{"compound": "Si2GeN4", "space_group": "Fd-3m", "method": "PBE+D3(BJ)", "remark": "doubtful: it includes the strain energy of another functional's geometry", "alloy formation enthalpy from the Fd-3m parent compounds Si3N4 and Ge3N4 [meV atom⁻¹]": -59.46}
{"compound": "SiGe2N4", "space_group": "Imma", "method": "r²SCAN0", "remark": "doubtful: it includes the strain energy of another functional's geometry", "alloy formation enthalpy from the Fd-3m parent compounds Si3N4 and Ge3N4 [meV atom⁻¹]": -2.882}